rutile iridium dioxide, at 9 GPa by DFT (r2SCAN) => density of states within about 0.2 eV of the Fermi level 0.450 states/eV per atom
hexagonal lanthanum oxysulfide, +2.4% biaxial strain in the (0001) plane, other dimensions held by DFT (r2SCAN) => mean electron mass 1.00 electron masses
NbTa₂TiC₄ (space group I-4m2, No. 119) by DFT-PBEsol => volume 10.7 Å³ per atom
CdMgSe₂ (space group P3m1, No. 156) by DFT-PBEsol => volume 27.2 Å³ per atom